NbSiC2 (space group R3m), (11-20) surface, 6.4 Å film by DFT-PBEsol → ionization potential 4.2 eV
Al$_2$InAs$_3$ (11-20) (space group No. 156), 8.3-Å-thick slab by HSE06@PBE → ionization potential 5.6 eV
Y$_3$Si$_2$I (11-20) (space group No. 164), 4.1-Å-thick slab by DFT-PBE → ionization potential 3.4 eV
hafnium zirconate (001) (space group No. 4), 15.7-Å-thick slab by DFT-PBE → ionization potential 3.8 eV
Ge$_5$Si (100) (space group No. 44), 8.0 Å layer with hydrogen surface passivation by DFT-PBEsol → ionization potential 4.5 eV
alpha-cristobalite SiO2 (space group P43212), (001) surface, 8.8 Å film by hybrid DFT (HSE06) → ionization potential 9.3 eV [measured: SiO2 (amorphous): ionisation energy = 9.4 eV]
SnGe (space group P63mc), (10-10) surface, 3.7 Å film, hydrogen-capped by DFT (LDA) → ionization potential 4.9 eV
W2MoS4Se2, sheet by HSE03 → ionization potential 5.9 eV
disilicon dinitride oxide (010) (space group No. 36), 8.3-Å-thick slab by DFT-PBEsol → ionization potential 6.6 eV
wurtzite boron monophosphide (10-10), 11.0-Å-thick slab by PBE+D4 → ionization potential 5.1 eV
β-PbO (space group Pbcm), sheet, 1 layer by r2SCAN+D3(BJ) → ionization potential 5.0 eV
ZnCdO$_2$ (11-20) (space group No. 156), 6.7-Å-thick slab by PBEsol0 → ionization potential 7.2 eV